Simulation summary

Task: estimate the DFT (r2SCAN) result for AuInGa2O6 (I4/mcm).
Answer: calculated band gap 0.00 eV

Q: What does r²SCANh give for LiSmO2 (Pnma, No. 62) (remark: 4f levels left out)?
A: The calculated band gap is 5.79 eV.

Q: What does hybrid DFT (HSE06) give for Rb3LuNb2O8 (P-3m1)?
A: The calculated band gap is 6.01 eV.

Task: estimate the hybrid DFT (HSE06) result for CsNdTe4 (P4/nbm, No. 125) (remark: 4f levels left out).
Answer: calculated band gap 0.80 eV

Q: What does DFT (r2SCAN) give for CaIr2O5 (Pbam, No. 55)?
A: The calculated band gap is 0.00 eV.

Q: What does GW (G0W0 from r²SCAN) give for AlO(NO3) (P2_1, No. 4) (start: r²SCAN)?
A: The calculated band gap is 7.71 eV.

Q: What does r²SCANh give for Mg4Ga6Te13 (I-43m, No. 217)?
A: The calculated band gap is 1.42 eV.

Task: estimate the DFT (r2SCAN) result for MgHfAl (P4/mmm, No. 123).
Answer: calculated band gap 0.00 eV